- amorphous Si3N4, surface groups: 4.3 NH2/nm² + 4.3 NH/nm², reaction Ru(tmm)(CO)3 → Ru(tmm)(CO)2* + CO (Ru(tmm)(CO)3 = tricarbonyl(trimethylenemethane)ruthenium) at a full inhibitor layer of butanoic acid (bound by nPrCOOH + NH2* → C4H7O2* + NH3; 4.3 per nm²), supercell area 1.16 nm², p_gas = 10 Pa: transition-state theory on ωB97M-V//r²SCAN+rVV10 (remark: not checked against measurements; from a constrained structure, not a true saddle; its edge-sharing tetrahedra may be unusually reactive; one patch of a glass that a learned potential made; the slab has a lower form; with estimated vibrations) log10(k/s⁻¹) from the adsorbed state at 250 °C -17.4
- amorphous phase of In-Ga-Zn-O with 2:1:3 cation stoichiometry, O atom (neighbours Ga at 1.84 Å (which has 4 O), Zn at 1.95 Å (4 O), In at 2.19 Å (6 O); 3.5 Å from the defect) at an O vacancy holding one H (charge -1; as H on metal; the missing O was bonded to 1 In, 1 Ga and 2 Zn; nearest metals In at 1.9 Å, Ga at 1.9 Å, Zn at 2.4 Å, Zn at 2.4 Å and Zn at 3.4 Å): r2SCAN meta-GGA (remark: such values missed their lab check; a learned potential made the glass; it may ionize in a larger cell; metals trap two of the electrons, and in HSE06 such forms are almost never as stable as charge +1) nuclear quadrupole coupling constant C_Q of ¹⁷O 4.08 MHz, EFG tensor asymmetry 0.63
- second transition state in the aqueous cleavage of the Si-C bond of Si(OH)F2-CH3 (a cluster model of a low-k organosilicate) by OH⁻, 3 further explicit waters, etchant at 1 mol/L, associative path; at this point: Si-C breaks and 2 H transfers: B3LYP-D4/C-PCM Si–C distance to the leaving group 2.579 Å, abs(ν_imag) 902 1/cm
- clean AlN(0001)-2×2 with Al adatoms, reaction GeH4(g) → GeH3* + H* (dissociative adsorption; GeH3 goes to the Al rest atom and H to the Al adatom) at an adatom and the nearest rest atom (bare Al and bare Al), 1.00 nm² cell: r²SCAN+rVV10 transition-state interatomic distance of the Ge–Al bond made in the reaction 3.36 Å, transition-state interatomic distance of the H–Al bond made in the reaction 2.21 Å, TS bond length of the Ge–H bond that is cleaved 1.56 Å, lower limit of the transition-state imaginary frequency 187 1/cm